TASK gives a single germanium vacancy near the boundary between SiO2 and (110) Si0.75Ge0.25 pseudomorphically strained to silicon (2.8 Å from interface 1 on the Si0.75Ge0.25 side, site with 4 Si neighbors) (remark: one site in one model; the defect moves or rebonds away from this site; its rebonding leaves an atom further out short of a bond; not converged with the cell's size; the same calculation in HSE06 missed its lab check) a transition level above valence band of Si0.75Ge0.25 (-1/-3) of 0.72 eV.
r2SCAN+rVV10 gives an interstitial H atom close to the interface of amorphous SiO2 with single-layer MoS2 (7.7 Å into the amorphous SiO2 from interface 2, bonded to 1 O at charge +1, bonded to 1 Si at charge -1, Fermi level at the VBM of monolayer MoS2, against H2 molecules) (remark: one site in one model; not checked against measurements) a formation energy (charge +1) of -0.17 eV, a formation energy (charge 0) of 2.18 eV and a formation energy (charge -1) of 3.27 eV.
RPBE on r2SCAN geometries gives an additional silicon atom in the amorphous Ru50Ti50 matrix (relaxed from the largest voids, site-averaged) (remark: the same calculation in r2SCAN missed its lab check; a learned potential made the glass; the glass settled further at some sites; some hops end in hardly any well; single hops understate the barrier to diffusion) a barrier of the easiest single hop of 0.87 eV.
RPBE on rescaled r2SCAN geometries predicts that a free-standing 0.35 nm thick (111) film of AuAl2 [Fm-3m] (3 atomic layers, both faces Al-terminated and cut 0.87 Å above the next Au layer) (remark: not checked against measurements) has an excess energy over the bulk crystal (0 K) of 0.488 eV/atom and an excess energy per nominal surface area (0 K) of 0.73 J/m².
DD-PBE0 on HSE06 geometries predicts that a Tc-for-Zn substitution in zincite (zinc oxide) (charge +3, spin 1, about C3v symmetry, nucleus: O with 1 Tc at 1.83 Å and 3 Zn at 2.13 to 2.24 Å, 1.83 Å from the atom with the most spin, mean of 3 alike) has an isotropic ¹⁷O hyperfine coupling a of -2.90 MHz, an axial ¹⁷O hyperfine coupling b (A∥ = a + 2b) of -8.81 MHz, a quadrupole coupling eQVzz/h of ¹⁷O of 4.07 MHz and a net spin on the atom (in its Voronoi cell) of 0.086 electrons.
DFT (r2SCAN) gives H_i in a-In-Ge-O (In:Ge = 5:1) (S4 (155-atom structural model)) (remark: a learned potential made the glass; the activation energy is too high, to judge by measurements on In-Ga-Zn oxides) a long-range migration barrier from the deepest site (charge +1) of 1.16 eV.
optB88-vdW//rev-vdW-DF2 gives the reaction HCOOH* → HCOO* + H* on Ru(0001) precovered with 3.1 Me-amd per nm² (1.59 nm² cell, Me-amd: N,N'-dimethylacetamidinate) (remark: not checked against measurements) a reaction energy (each species adsorbed separately) of -0.95 eV.
PBE0-D3(BJ)//ωB97X-D3(BJ) gives the gas-phase proton-transfer reaction RuHCl3 + H2 → RuH2Cl2 + HCl (remark: the same calculation in ωB97M-V missed its lab check on activation energies; a ground state's spin is unsure) an activation enthalpy at 298 K (from separated reactants, singlet path) of 55.0 kJ/mol.
DFT (r2SCAN) predicts that a V_Al-N_i pair in Al3Ta [I4/mmm, #139] (V_Al on the 2b site, D0₂₂ type) (remark: not checked against measurements) has a formation energy relative to that of N's most stable site (extreme Al-rich limit, where a native defect costs no energy) of 2.39 eV, a formation energy relative to that of N's most stable site (extreme Ta-rich limit, where a native defect costs no energy) of 0.17 eV and a formation energy relative to that of N's most stable site (chemical potentials midway between their two extremes) of 0.75 eV.
PBE0-D3(BJ)//ωB97X-D3(BJ) predicts that the gas-phase abstraction IrH(CO)4 + NH2 → Ir(CO)4 + NH3 (remark: the same calculation in ωB97M-V missed its lab check on activation energies; strong spin-orbit coupling is left out) has an activation enthalpy at 298 K (from separated reactants, doublet path) of -8.0 kJ/mol.
rev-vdW-DF2 gives the band of the skeletal bend at C bonded to two C and N (mixed with the bend of CH bonded to two C; the highest in wavenumber of 3 such; one mode per cell) at the reacting site after the step OH* + aniline → NHPh* + H2O on hydroxylated (-111) surface of monoclinic HfO2 with 2.3 terminal OH/nm² and 2.3 bridging OH/nm² (1.3 nm² supercell) (remark: not checked against measurements; the product may have lower forms) an infrared intensity (per cell, field normal to the surface) of 24 km/mol.
r2SCAN ΔSCF on r2SCAN+rVV10 geometries predicts that a surface Ga atom (bonded to 4 O; 0.7 Å below the adsorbate-free surface's top heavy atom) beside reacted H2S (split into SH (on Ga) and H (on O)) on clean (010) surface of β-Ga2O3 (coverage = 0.73/nm2) (remark: its lab check passed, but had no case like this; the surface is metastable, as it has a lower form; other products may be lower) has a core-level Ga 2p3/2 binding-energy shift (relative to the substrate's own line) of 0.99 eV, an initial-state part of the Ga 2p3/2 shift (relative to the substrate's own line) of 0.99 eV and a final-state (screening) part of the Ga 2p3/2 shift (relative to the substrate's own line) of 0.00 eV.
RPBE//rev-vdW-DF2 predicts that the reaction Cu(P(CH3)3)(acac)* → Cu(P(CH3)3)* + acac* on Al-terminated θ-CuAl2(001) precovered with 1.6 acac per nm² (1.83 nm² cell, acac: acetylacetonate) (remark: the surface itself rearranges; an adsorbed state may be short-lived; it may split as it lands; the layer rearranges into a higher form than its reference, and a lower one may exist; only an estimate, as no saddle converged) has an activation barrier from the adsorbed reactant of 0.35 eV.
DFT (r2SCAN) predicts that a Nb_W-N_S pair in tungstenite (S2W) [P63/mmc, #194] (2H polytype, at the measured lattice, charge 0, Cs symmetry, atom: the defect's N, with 2 W and 1 Nb as neighbours) has an on-site force constant (stiffest axis, with all other atoms held) of 19.4 eV/Å², an on-site force constant (middle axis, with all other atoms held) of 17.3 eV/Å² and an on-site force constant (softest axis, with all other atoms held) of 16.7 eV/Å².
ωB97M-V/C-PCM//B3LYP-D4 gives the aqueous cleavage of the Ge-Ge bond of Ge(OH)3-GeH3 (a cluster model of germanium) by F⁻ with NH4⁺ (3 extra explicit H2O, [preassociated etchant] = 1 M, associative mechanism) (remark: this method missed its lab check) a Gibbs energy of the reactant complex relative to the separated reactants (25 °C) of 15.1 kJ/mol, a Gibbs energy of the first transition state relative to the separated reactants (Ge-F forms, 25 °C) of 22.8 kJ/mol, a Gibbs energy of the first intermediate relative to the separated reactants (adduct, 25 °C) of 14.2 kJ/mol, a Gibbs energy of the second transition state relative to the separated reactants (Ge-Ge breaks, 25 °C) of 113.6 kJ/mol, a Gibbs energy of the second intermediate relative to the separated reactants (with the bond broken and a new group on the center, 25 °C) of 112.0 kJ/mol and a Gibbs energy of the third transition state relative to the separated reactants (H transfer, 25 °C) of 122.1 kJ/mol.
rev-vdW-DF2 gives the band of the Si-H stretch of SiH3 bonded to O (the highest in wavenumber of 3 such; one mode per cell) at the reacting site before the step O-SiH3* + H2O → O-SiH2(OH)* + H2 (earlier: SiH3(NiPr2) binds at O-H and loses NiPr2 as HNiPr2) on amorphous InGaZnO4 with 6.9 OH per nm² (1.2 nm² cell) (remark: one small patch, and a learned potential made the glass) a mean length of the stretching bonds of 1.491 Å.
harmonic transition-state theory on rev-vdW-DF2 gives the reaction SiH2I2* → SiH2I* + I* on Si-terminated IrSi(011) (axes b < a < c) precovered with 5.1 F per nm² (1.57 nm² surface supercell) (remark: this method missed its lab check on clean surfaces' barriers; it may split as it lands) a log10 of the forward rate constant in s⁻¹ (200 °C) of 6.7, a log10 of the forward rate constant in s⁻¹ (300 °C) of 7.7 and a log10 of the forward rate constant in s⁻¹ (400 °C) of 8.4.
rev-vdW-DF2 predicts that the reaction ScI* + H* → Sc* + HI* on Sc/Si-terminated ScSi(010) (axes c < a < b) (remark: this method missed its lab check; a lower minimum lies just before the saddle; the saddle is mainly another motion than the bond's breaking) has an activation barrier from the separately adsorbed reactants of 2.80 eV.
PBEsol on rescaled r2SCAN geometries gives (111) cleavage with F replacing Si atoms at the fracture plane in CoSi2 [Fm-3m, #225] (CaF2-type structure, F areal density 2.05 nm⁻² or 1 per 4 in-plane primitive cells, neutral supercell, cut between layers spaced 1.53 Å, Si outermost on both faces) (remark: not checked against measurements) a change in the relaxed work of separation per F atom (its segregation energy from the crystal to the new surface, negative if it embrittles) of -1.71 eV, a relative change in the relaxed work of separation (from the pure crystal's) of -16.3 % and a relaxed work of separation (both faces together) of 2.86 J/m².
DFT (LDA) predicts that a 6-layer stack of BN in Ab Bc Ca Ab Ca Ab stacking (stacking order: bottom → top, anions: uppercase) (remark: not checked against measurements) has a mean electrostatic potential at layer 2's atoms minus layer 1's (from the bottom) of 163.4 mV, a mean electrostatic potential at layer 3's atoms minus layer 2's (from the bottom) of 147.8 mV, a mean electrostatic potential at layer 4's atoms minus layer 3's (from the bottom) of 141.7 mV, a mean electrostatic potential at layer 5's atoms minus layer 4's (from the bottom) of -136.7 mV and a mean electrostatic potential at layer 6's atoms minus layer 5's (from the bottom) of 126.2 mV.
DFT (r2SCAN) predicts that an In atom (bonded to 5 O; 3.84 Å from the defect) at interstitial H (charge -1; as H on metal; nearest metals Zn at 1.7 Å, Zn at 1.9 Å, In at 2.3 Å, Ga at 2.4 Å and Zn at 3.1 Å) in amorphous indium gallium zinc oxide with an atomic ratio of In:Ga:Zn = 5:1:3 (remark: not checked against measurements; a learned potential made the glass; usually not the lowest form at this charge; without the cell's charged background, about 0.2 eV higher per unit of positive charge; with the core hole its sign may differ) has an initial-state In 1s binding-energy shift (relative to its element's mean in the defect-free film) of -0.10 eV and an initial-state In 1s binding-energy shift (relative to the same atom without the defect) of 0.20 eV.
r2SCAN+rVV10 predicts that the band of the O-H stretch of weakly hydrogen-bonded OH bonded to Si (the higher in wavenumber of 2 such; one mode per cell) at the reacting site before the step Ga-O-H* + HfCl4 → Ga-O-HfCl3* + HCl (earlier: GaMe3 binds at O-H and loses Me as CH4, then H2O replaces the grafted group's Me with OH, releasing CH4 (twice)) on hydroxylated α-cristobalite SiO2(101) (single silanols, 4.9 OH/nm²) (1.6 nm² supercell) (remark: such values missed their lab check in r2SCAN+rVV10; rough for a hydrogen-bonded group) has an anharmonic wavenumber (Morse estimate) of 3578 cm-1.
r2SCAN-D4//ωB97X-D3(BJ) gives the gas-phase protolysis MoH2Cp2 + (CH3)2NNH2 → MoH(CH3N(CH3)NH)Cp2 + H2 (remark: the same calculation in ωB97M-V missed its lab check on transition metals' reaction enthalpies) a reaction enthalpy at 298 K of 46.9 kJ/mol.
ωB97M-V//r2SCAN+rVV10 predicts that the etch step (*Si)GeF3 + F2(g) → *SiF + GeF4(g) (F2 breaking the last Ge-Si back bond; once the site has reacted with 2 F2; Ge in place of the reacting Si atom) on Si(100)-(2×1):F with one F on each dimer atom (surface unit cell of 1.18 nm²) (remark: not checked against measurements) has an adsorption energy before reaction (negative if bound) of -0.12 eV.